Calculated properties

One impact of a neutral 6.8 eV Xe atom on clean (111)-oriented platinum surface (approach at 30° from perpendicular, extrapolated incoming path passing two first-layer Pt atoms at 1.38 and 1.12 Å, target temperature 0 K) was studied in r2SCAN molecular dynamics (remark: one trajectory, not a mean), where its kinetic energy of the retained atoms at the end of the 395 fs run equals 1.35 eV, its ΔE_pot(t_end = 395 fs) equals 1.35 eV and its heat carried away to the surrounding material via damping during the entire 395 fs simulation equals 0.82 eV. Within r2SCAN molecular dynamics, one impact of a neutral 25 eV Xe atom on two-dimensional MoS2 monolayer (incident along the normal, on a line that passes 1.44 Å from S at the top and 1.89 Å from S at the top, slab at 0 K) (remark: one trajectory, not a mean) is found to have a kinetic energy of the retained atoms at the end of the 325 fs run of 7.62 eV, a ΔE_pot(t_end = 325 fs) of 8.33 eV and a heat carried away to the surrounding material via damping during the entire 325 fs simulation of 1.54 eV. Within r2SCAN molecular dynamics, one impact of a neutral 36 eV Ar atom on (0001) surface of graphite (incident along the normal, on a line that passes 0.70 Å from C at the top and 0.72 Å from C at the top, slab at 0 K) (remark: one trajectory, not a mean) is found to have a kinetic energy of the retained atoms at the end of the 265 fs run of 13.41 eV, a ΔE_pot(t_end = 265 fs) of 10.03 eV and a heat carried away to the surrounding material via damping during the entire 265 fs simulation of 8.97 eV. One impact of a neutral 25 eV He atom on bare W(100) (incident along the normal, on a line that passes 1.41 Å from W at the top and 1.74 Å from W at the top, slab at 0 K) was studied in r2SCAN molecular dynamics (remark: one trajectory, not a mean), where its kinetic energy of the retained atoms at the end of the 215 fs run equals 1.46 eV, its ΔE_pot(t_end = 215 fs) equals 2.65 eV and its heat carried away to the surrounding material via damping during the entire 215 fs simulation equals 1.01 eV. Within r2SCAN molecular dynamics, one impact of a neutral 50 eV Ar atom on clean (111)-oriented copper surface (incident along the normal, on a line that passes 0.71 Å from Cu at the top and 1.90 Å from Cu at the top, slab at 0 K) (remark: one trajectory, not a mean) is found to have a kinetic energy of the retained atoms at the end of the 185 fs run of 12.74 eV, a ΔE_pot(t_end = 185 fs) of 19.43 eV and a heat carried away to the surrounding material via damping during the entire 185 fs simulation of 12.90 eV. One impact of a neutral 25 eV Ar atom on fluorinated monoclinic HfO2(-111) surface with 18.3 F atoms per nm² (incident along the normal, aimed at a point 0.1 Å from the highest Hf atom, on a line that passes 0.54 Å from F 1.8 Å above the top and 0.10 Å from Hf at the top, slab at 0 K) was studied in r2SCAN molecular dynamics (remark: one trajectory, not a mean), where its kinetic energy of the retained atoms at the end of the 231 fs run equals 8.21 eV, its ΔE_pot(t_end = 231 fs) equals 8.63 eV and its heat carried away to the surrounding material via damping during the entire 231 fs simulation equals 4.92 eV.